Q: What does HISS give for Pd2AgZn [Fm-3m, cubic]?
A: The density of states N(E) averaged over approximately E_F ± 0.4 eV is 0.167 states/eV per atom.